Calculated properties

According to r2SCAN-D4//rev-vdW-DF2, solid Al(C9H19N2)2Cl (C9H19N2 has SMILES CCC(=NC(C)C)[N-]C(C)C) (molecular crystal, space group C2/c, 2 formula units per primitive cell) (remark: the same calculation in rev-vdW-DF2 missed its lab check on differences between like compounds) has a static energy of sublimation ΔE$_{sub}$, phonons and molecular vibrations excluded of 119.0 kJ/mol, a molar enthalpy of sublimation at T = 298 K, taken as the electronic sublimation energy minus 2RT of 114.0 kJ/mol and a D4 dispersion correction to the static sublimation energy of 80.1 kJ/mol. According to RPBE//rev-vdW-DF2, NHCHCHNH on the Al/Ni-terminated (110) surface of NiAl (remark: the same calculation in rev-vdW-DF2 missed its lab check) has a chemisorption or physisorption energy (negative if bound) of -0.80 eV and a ΔE$_{form}$ with NH$_{3}$, CH$_{4}$ and H$_{2}$ gases as the energy reference of 4.23 eV. At the PBEsol ΔSCF on r2SCAN+rVV10 geometries level, a C atom (in C9H24HfN3; bonded to 2 H, N and C; C-N 1.49 Å, C-C 1.52 Å; one of 2 alike) of the adsorbed product of the step Hf(NEtMe)4 → Hf(NEtMe)3* + NEtMe* on clean α-Al$_{2}$O$_{3}$(0001) (coverage 0.73 per nm²) (remark: its lab check passed, but had no case like this; the product may have lower forms) shows a C 1s core-level binding energy (CLBE, from the surface's pre-adsorption vacuum level, aligned to one measured peak) of 290.77 eV. At the r2SCAN-D4//ωB97X-D3(BJ) level, the H⁻ + OsH$_{2}$⁺ ion-pair channel of gas-phase OsH$_{3}$ under electron impact (remark: not checked against measurements) shows a thermochemical threshold at 0 K of 10.84 eV. At the HSE06 level, the v$_{C}$–B$_{C}$ complex in diamond (C) (charge 0, spin 1/2, about Cs symmetry, nucleus: C with 3 C at 1.49 to 1.51 Å, with the most spin, mean of 2 alike) (remark: may be spin-contaminated) shows a ¹³C Fermi contact term a of 186 MHz, an anisotropic ¹³C HFC A$_{aniso}$ (A∥ = A$_{iso}$ + 2A_aniso) of 54.1 MHz, a spin-up minus spin-down electron count in the atom's Voronoi cell of 0.514 electrons, a N$_{s}$↑ − N$_{s}$↓ in the atom's PAW sphere of 0.035 electrons and an atomic p spin population ρ$_{p}$ (PAW sphere) of 0.299 electrons. According to RPBE on r2SCAN+rVV10 geometries, one Ru atom on a free-standing octahedral (1T) SnS$_{2}$ monolayer missing one S atom from its upper face (remark: the same calculation in r2SCAN+rVV10 missed its lab check) has a binding strength at the deepest site, measured from the isolated atom (positive if bound) of 6.30 eV, an E$_{TS}$ − E$_{free}$ atom for penetration through the sheet of -3.29 eV, an energy at the most stable site relative to an adatom on the pristine sheet of -1.86 eV and an energy relative to an adatom on the pristine sheet at the transition state for passing through of 1.15 eV. According to r2SCAN + spin-orbit coupling, tetragonal La$_{2}$MgNi$_{2}$ (P4/mbm, No. 127) (r2SCAN structure) has a ⟨v$_{F}$⟩ of 3.74 ×10⁵ m/s. According to optB86b-vdW, a parallel bilayer of PtS2 in AbC CaB stacking (sites lettered from the bottom, anions in capitals) (remark: not checked against measurements; sensitive to the choice of valence shells) has a relative energy with respect to AbC AbC stacking of 123.30 meV per unit cell and a vdW gap d$_{vdW}$ (atomic plane to atomic plane) of 3.618 Å. At the rev-vdW-DF2 level, CH$_{3}$C(CH$_{2}$)(CH$_{3}$)NH$_{2}$ on the N/Ti-terminated (100) surface of TiN shows a shortest C-Ti distance (adsorbate C, surface Ti) of 2.23 Å, a shortest N-Ti distance (adsorbate N, surface Ti) of 2.27 Å, a longest intra-adsorbate C-C bond length of 1.54 Å and an internal C-N bond length of the adsorbate of 1.52 Å. At the HSE06 (relaxed in HSE06) level, a substitutional fluorine impurity (F_O) in amorphous In-Ga-Zn-O of composition In:Ga:Zn = 3:1:1 (mean over sites) (remark: a learned potential made the glass; not checked against measurements; the sites that gave a value needn't be typical) shows an energy change on filling the oxygen vacancy from ½F$_{2}$ (charge 0 before and +1 after, Fermi level at the conduction band edge, negative if favourable) of -4.62 eV and an energy change on filling the oxygen vacancy from ½F$_{2}$ (charge +2 before and +1 after, Fermi level at the conduction band edge, negative if favourable) of -4.17 eV. At the PBE0-D3(BJ) level, gaseous CuCp(PF3) shows a magnitude of the dipole moment of 0.09 D, a HOMO level of -6.45 eV, a theoretical frontier orbital energy gap of 5.69 eV, a zero-point correction of 247.6 kJ/mol, a standard molar entropy S°_m(298 K) of 403 J/(mol K) and a harmonic ν̃ of the most intense IR band of 905 cm⁻¹. According to LDA, α-PbO2-type TiO2 with 1 N for O and 1 F for O in 16 formula units (lowest arrangement found, stress-free) (remark: the same calculation in r2SCAN+rVV10 missed its lab check; these methods wrongly put other TiO2 phases below rutile; the α-PbO2-type cell's phonons weren't tested) has an energy relative to rutile of -22.1 meV per formula unit. At the r2SCAN+rVV10 level, an adsorbed Cu monomer on a pseudomorphic Pd double layer on W(110) (remark: this method missed its lab check on metal adatoms; the added element's arrangement is assumed) shows an E$_{ads}$ (vs. isolated atom, negative = bound) of -3.600 eV. According to B2GP-PLYP-D3(BJ)//ωB97X-D3(BJ), gaseous NiCl2(OMe2)⁺ (doublet, cation of: dichloro(dimethyl ether)nickel) (remark: a ground state's spin is unsure) has a ΔE$_{elec}$ (quartet − doublet) of 0.17 eV. According to rev-vdW-DF2, the reaction Ti(CH$_{3}$NCH$_{2}$)* → Ti* + CH$_{3}$NCH$_{2}$* on Si/Ti-terminated Ti$_{5}$Si$_{3}$(0001) (remark: this method puts whole depositions too far uphill; the program warned about an electronic state) has a reaction energy with each species adsorbed separately of 0.24 eV. According to r²SCAN, InSb (F-43m) (in tension along [100], other stresses relaxed) (remark: on a k-mesh that may miss the band edges) has a theoretical band gap at 0% tensile strain of 0.00 eV, a theoretical band gap at 1% tensile strain of 0.00 eV, a theoretical band gap at 2.5% tensile strain of 0.00 eV, a theoretical band gap at 5% tensile strain of 0.00 eV, a theoretical band gap at 7.5% tensile strain of 0.00 eV and a theoretical band gap at 10% tensile strain of 0.00 eV.